{"compound": "Fe₂CoNi", "space_group": "P4/mmm, No. 123", "system": "(110) surface, thickness t = 8.1 Å", "method": "MACE-MPA-0 (machine-learned potential)", "surface energy [J/m2]": 2.17}
{"compound": "ordered NiGe₀.₅Si₀.₅", "space_group": "P2₁, No. 4", "system": "(100) surface, thickness t = 14.0 Å", "method": "PET-OMat-S (machine-learned potential)", "surface energy [J/m2]": 0.54}
{"compound": "ThRu₂B₂", "space_group": "Fddd, No. 70", "system": "(001) surface, thickness t = 10.0 Å", "method": "DFT-PBEsol", "surface energy [J/m2]": 2.44}
{"compound": "FeB-type TiSi", "system": "(001) surface, thickness t = 9.9 Å", "method": "PW91", "remark": "doubtful: it includes the strain energy of another functional's geometry", "surface energy [J/m2]": 2.39}
{"compound": "ordered Rb₀.₅Na₀.₅LiO", "space_group": "Pmn2₁, No. 31", "system": "(100) surface, thickness t = 6.9 Å", "method": "PET-MAD-S 1.6 (machine-learned potential)", "surface energy [J/m2]": 0.58}
{"compound": "TiNbO₄", "space_group": "Cmmm, No. 65", "system": "(010) surface, thickness t = 13.5 Å", "method": "PBE+U", "remark": "doubtful: it includes the strain energy of another functional's geometry", "surface energy [J/m2]": 0.58}
{"compound": "RuNi", "space_group": "P4/mmm, No. 123", "system": "(110) surface, thickness t = 16.5 Å", "method": "DFT-PBE", "surface energy [J/m2]": 2.50}
{"compound": "MgZnSe2", "space_group": "P3m1", "system": "(11-20) surface, 10.4 Å film", "method": "PBE+D3(BJ)", "remark": "doubtful: it includes the strain energy of another functional's geometry", "surface energy [J/m2]": 0.54}
{"compound": "hcp Cs", "system": "(0001) surface, thickness t = 8.8 Å", "method": "r²SCAN+D3(BJ)", "remark": "doubtful: it includes the strain energy of another functional's geometry", "surface energy [J/m2]": 0.07}
{"compound": "orthorhombic perovskite ScAlO₃", "system": "(001) surface, thickness t = 9.9 Å", "method": "rigid-ion Morse (force field)", "surface energy [J/m2]": 2.28}
{"compound": "ScZrGa₂Ge₂", "space_group": "Amm2, No. 38", "system": "(010) surface, thickness t = 7.7 Å", "method": "DFT-PBEsol", "surface energy [J/m2]": 1.36}
{"compound": "guanajuatite (Bi₂Se₃)", "system": "(100) surface, thickness t = 11.7 Å", "method": "DFT-r2SCAN", "remark": "doubtful: it includes the strain energy of another functional's geometry", "surface energy [J/m2]": 0.11}